We ran ωB97X-D3(BJ) on the gas-phase reaction HfCl4 + cyclo[OSiH2OSiH2OSiH2OSiH2] → Hf(OSiH2OSiH2OSiH2OSiH2Cl)Cl3 (second reactant: a molecular model of a siloxane ring of four Si; surface modeled: silica) (remark: the new group bends back onto the metal, which a surface may not allow) and found that its reaction entropy at 298 K and 1 bar is -170.3 J/(mol K) and its zero-point contribution to the reaction enthalpy is 3.7 kJ/mol. When the aqueous cleavage of the Al-O bond of AlF2(H2O)-OAl(OH)2(H2O) (a cluster model of Al2O3) by H3PO4 (3 further explicit waters, etchant at 1 mol/L, a path on which the metal first binds the new group) is calculated with ωB97M-V/C-PCM//B3LYP-D4 (remark: this method missed its lab check; the metal has fewer neighbors than in many solids, so may react far more easily than its film; the metal may hold too few waters; ωB97M-V's barriers on metals are below measured ones; forms with a further bridge, which can be much lower, were left out), the Gibbs energy barrier at 25 °C (largest rise from the reactants or any minimum reached first) is 31.6 kJ/mol and the log10 of the Eyring rate per bond in s⁻¹ (25 °C, 1 mol/L of etchant) is 7.2. When an O atom (bonded to 3 Ga; 3.98 Å from the defect) at interstitial H (charge -1; as a hydroxyl; nearest metals Ga at 2.4 Å, Ga at 2.7 Å, In at 2.7 Å, Ga at 2.9 Å and Ga at 3.6 Å) in amorphous ternary oxide containing indium and gallium in a mole ratio of 1 to 5 is calculated with LAK on r2SCAN geometries (remark: such values missed their lab check; a learned potential made the glass; metals trap two of the electrons, and in HSE06 such forms are almost never as stable as charge +1; includes a lasting rearrangement of the glass), the quadrupole coupling C_Q of ¹⁷O is 4.47 MHz. We ran optB88-vdW//rev-vdW-DF2 on cyclo[C(CHC)CHCHCHCHCH]* → cyclo[C(CHC)CHCCHCHCH]* + H* on Ru(10-11) (remark: not checked against measurements) and found that its reaction energy (each species adsorbed separately) is 0.36 eV. When the reactant complex of the gas-phase reaction Hf(CH3O)3Cp + Si(NH2)4 → Hf(CH3O)3(NH2) + Si(NH2)3(cyclo[CHCHCHCHCH]) (singlet; second reactant: a molecular model of an amino group; surface modeled: silicon nitride) is calculated with ωB97X-D3(BJ), the Hf-C distance (bond that the reaction breaks) is 2.54 Å, the Hf-C Mayer bond order (bond that the reaction breaks) is 1.59, the Si-N distance (bond that the reaction breaks) is 1.77 Å, the Si-N Mayer bond order (bond that the reaction breaks) is 1.02, the Hf-N distance (bond that the reaction forms) is 2.41 Å and the Hf-N Mayer bond order (bond that the reaction forms) is 0.36. We ran DFT-r2SCAN on an O atom (of a hydroxyl; neighbours Zn at 1.90 Å (which has 4 O), Zn at 2.05 Å (4 O); H at 1.007 Å; 1.01 Å from the defect) at interstitial H (charge -1; as a hydroxyl; nearest metals Zn at 2.3 Å, Zn at 2.4 Å, Zn at 2.5 Å, In at 2.8 Å and Zn at 3.0 Å) in amorphous In-Zn oxide (In:Zn = 1:2) (remark: such values missed their lab check; a learned potential made the glass; metals trap two of the electrons, and in HSE06 such forms are almost never as stable as charge +1; the sign means little, as η is near 1) and found that its quadrupole coupling C_Q of ¹⁷O is 3.56 MHz and its field-gradient asymmetry η is 0.90. When the gas-phase dissociation Mg(OMe)⁺ → Mg⁺ + OCH3 is calculated with ωB97M-V//ωB97X-D3(BJ) (remark: not checked against measurements), the dissociation energy at 0 K is 2.64 eV. When an isolated slab with 8 metal-atom layers built from bulk P21/c ZrO2 in the (-111) orientation (with 4 adsorbed H2O per face in a 44 Å² surface unit cell) is calculated with LDA on r2SCAN+rVV10 geometries (remark: not checked against measurements; some molecules are loosely bound and turn easily; sensitive to the arrangement of H), the magnitude of the difference between its faces' vacuum levels is 0.05 eV. We ran TASK on Al2Ti in Cmmm (with the a axis shorter than b) (remark: not checked against measurements) and found that its Fermi surface area summed over both spins is 16.3 Å⁻², its mean Fermi velocity is 5.45 ×10⁵ m/s and its density of states at the Fermi level is 0.325 states/(eV atom). We ran transition-state theory on PBEsol with r2SCAN+rVV10's prefactor on a single Ru adatom on Mo(110) with Sb in a quarter of its top layer (remark: not checked against measurements; the adatom is partly embedded, or the surface buckles under it; the added element's arrangement is assumed; the prefactor is assumed, and may be tenfold off) and found that its rate per path of exchange with a surface atom (25 °C) is 3.1e+07 s⁻¹, its rate per path of exchange with a surface atom (100 °C) is 2.9e+08 s⁻¹, its rate per path of exchange with a surface atom (250 °C) is 3.6e+09 s⁻¹ and its rate per path of exchange with a surface atom (400 °C) is 1.5e+10 s⁻¹. We ran DFT-PBEsol on the band of the symmetric C-H stretch of CH3 bonded to Si (2 modes per cell) at the reacting site after the step O-H* + O-SiMe2(NMe2)* → (O)2SiMe2* + HNMe2 (earlier: SiMe2(NMe2)2 binds at O-H and loses NMe2 as HNMe2) on a-SiO2 with 4.1 surface OH sites per nm² (1.5 nm² supercell) (remark: not checked against measurements; one small patch, and a learned potential made the glass; the product may have lower forms) and found that its infrared intensity (per cell, field normal to the surface) is 0.0 km/mol. When the reaction N(CH3)2* + NH3* → HN(CH3)2* + NH2* on Mo/N-terminated β-Mo2N(001) is calculated with optB88-vdW//rev-vdW-DF2 (remark: the same calculation in rev-vdW-DF2 missed its lab check; the program warned about an electronic state), the activation barrier from the separately adsorbed reactants is 0.16 eV. When the reaction AlCpI* → Al(Cp)* + I* on Al-terminated θ-CuAl2(001) is calculated with r2SCAN+rVV10//rev-vdW-DF2 (remark: the same calculation in rev-vdW-DF2 missed its lab check; the saddle has no imaginary mode on a rigid slab), the activation barrier from the adsorbed reactant is 0.19 eV. We ran r2SCAN+rVV10 on the band of the bend of OH bonded to two Zn (mixed with the Ga-O stretch of OH bonded to Ga; the 3rd highest in wavenumber of 3 such; one mode per cell) on a-InGaZnO4 with 6.9 surface OH sites per nm² (1.2 nm² supercell) (remark: not checked against measurements; one small patch, and a learned potential made the glass) and found that its infrared intensity (per cell, field normal to the surface) is 24 km/mol. We ran rev-vdW-DF2 on CH substituting for S in freestanding monolayer 2H-WS2 (remark: a carrier spreads over the cell; a lower bound, as the guest's own compounds aren't counted; not checked against measurements) and found that its formation energy when neutral (W-rich, with C from graphite and H from H2 gas) is 1.24 eV and its formation energy when neutral (S-rich, with C from graphite and H from H2 gas) is 2.48 eV. When CF4 adsorbed on Co(0001) is calculated with r2SCAN+rVV10//rev-vdW-DF2 (remark: the same calculation in rev-vdW-DF2 missed its lab check), the adsorption energy (negative if bound) is -0.21 eV and the formation energy (against HF(g), CH4(g) and H2(g)) is 2.31 eV. We ran optB88-vdW//rev-vdW-DF2 on an adlayer of TiCp on Si-terminated C49-TiSi2(021) (axes a < c < b) (1.9 nm² surface supercell) (remark: not checked against measurements) and found that its mean formation energy per adsorbate (3.7 per nm², against Ti(s), CH4(g) and H2(g)) is 3.50 eV and its mean formation energy per adsorbate (4.2 per nm², against Ti(s), CH4(g) and H2(g)) is 3.72 eV. We ran a collision-limit estimate on PBE0-D3(BJ) with Lindemann falloff on the gas-phase reaction CHCCHCCHCHO → CHCCCCHCHO + H (remark: not checked against measurements) and found that its log10 of an upper bound on the rate constant in s⁻¹ (300 °C, in 100 Pa of N2) is -12.3. When gaseous FeF(CO)4 (name: tetracarbonylfluoroiron) is calculated with binary-encounter-Bethe (BEB) theory on Hartree-Fock orbitals with an ωB97M-V threshold (remark: not checked against measurements; its ionization threshold is unsure; Hartree-Fock's electronic state may differ from DFT's), the total electron-impact ionization cross section at 70 eV is 12.3 Å², the total electron-impact ionization cross section at 100 eV is 13.2 Å², the total electron-impact ionization cross section at 200 eV is 12.0 Å², the total electron-impact ionization cross section at 500 eV is 7.92 Å² and the total electron-impact ionization cross section at 1000 eV is 5.04 Å². We ran HISS on interstitial-type H defect near the boundary of non-crystalline HfO2 on non-crystalline SiO2 (host a-SiO2, depth from interface 2: 2.3 Å, bonded neighbors: 1 O at q = +1, 1 Si at q = -1) (remark: one site in one model; a metastable level in HSE06; includes a wider rearrangement of the stack; the H stays a proton, with its electrons on the stack's own atoms; not converged with the cell's size; the same calculation in HSE06 missed its lab check) and found that its transition level above valence band of amorphous HfO2 (0/-1) is 2.99 eV. We ran harmonic transition-state theory on r2SCAN+rVV10//rev-vdW-DF2 on the reaction cyclo[CH(SiI2)CHCHCHCH]* → cyclo[CH(SiI)CHCHCHCH]* + I* on Si-terminated tetragonal MoSi2(112) (remark: the same calculation in rev-vdW-DF2 missed its lab check on barriers; the surface itself rearranges) and found that its log10 of the forward rate constant in s⁻¹ (200 °C) is 7.1, its log10 of the forward rate constant in s⁻¹ (300 °C) is 8.0, its log10 of the forward rate constant in s⁻¹ (400 °C) is 8.7 and its log10 of the backward rate constant in s⁻¹ (300 °C, per site at unit coverages) is 4.7. We ran r2SCAN+rVV10 on wurtzite Al0.67Sc0.33N with Lu on 8.33% of the cation sites (stress-free, one quasi-random Al28Sc16Lu4N48 cell, single domain) (remark: this method missed its lab check) and found that its piezoelectric constant d33 is 29.5 pm/V, its piezoelectric constant d31 is -10.8 pm/V, its piezoelectric constant d15 is -2.4 pm/V and its piezoelectric constant d33,f of a clamped film (along c) is 14.03 pm/V. We ran ωB97X-D3(BJ) on gaseous GaHCl2⁻ (doublet, anion of: dichlorohydridogallium) and found that its Ga-H distance is 1.611 Å, its Ga-Cl distance (center to ligand) is 2.280 Å, its Cl-Ga-Cl angle is 106 degrees and its Cl-Ga-H angle is 107 degrees. When a Ga atom (neighbours O at 1.83, 1.86 and 1.92 Å; H at 1.56 Å; nearest metal Zn at 2.85 Å; 1.56 Å from the defect) at interstitial H (charge -1; as H on metal; nearest metals Ga at 1.6 Å, Zn at 2.6 Å, Zn at 2.9 Å, Zn at 3.0 Å and Zn at 3.0 Å) in amorphous In-Ga-Zn oxide (In:Ga:Zn = 1:1:4) is calculated with LAK ΔSCF on r2SCAN geometries (remark: not checked against measurements; a learned potential made the glass; usually not the lowest form at this charge; without the cell's charged background, about 0.2 eV higher per unit of positive charge), the core-level Ga 2p binding-energy shift (relative to its element's mean in the defect-free film) is -0.08 eV.